Calculated properties

compound	system	theory	remark	result
CNH/D0_23-ZrAl₃(110) (Al-terminated)	-	rev-vdW-DF2	-	nearest-neighbour C_ads–Al_surf distance 1.93 Å; nearest-neighbour C_ads–Zr_surf distance 2.34 Å; nearest-neighbour N_ads–Al_surf distance 1.92 Å; nearest-neighbour N_ads–Zr_surf distance 2.44 Å; d(C–N) in the adsorbate 1.38 Å; d(N–H) in the adsorbate 1.03 Å
CH3CH(CH3)NC(CH3)N adsorbed on Al/Ni-terminated NiAl(110) precovered with 12.8 Al per nm²	0.94 nm² cell	rev-vdW-DF2	the surface itself rearranges	nearest-neighbour C_ads–Al_surf distance 2.40 Å; nearest-neighbour N_ads–Al_surf distance 1.95 Å; maximum C–C bond distance in the adsorbate 1.53 Å; max. C-N bond length (adsorbate) 1.46 Å
CH₃CH(CH₃)NC(CH₃)NC(CH₃)CH₃ adsorbed on Al/Cu-terminated θ-CuAl₂ (101) slab	-	rev-vdW-DF2	-	nearest-neighbour C_ads–Al_surf distance 2.07 Å; nearest-neighbour N_ads–Al_surf distance 1.96 Å; nearest-neighbour N_ads–Cu_surf distance 2.11 Å; maximum C–C bond distance in the adsorbate 1.53 Å; max. C-N bond length (adsorbate) 1.52 Å
CH₃CH₂C adsorbed on the (10-11) facet of Ni₂Al₃ with Al as the terminating layer	-	rev-vdW-DF2	-	nearest-neighbour C_ads–Al_surf distance 2.06 Å; maximum C–C bond distance in the adsorbate 1.56 Å; max. C-H bond length (adsorbate) 1.11 Å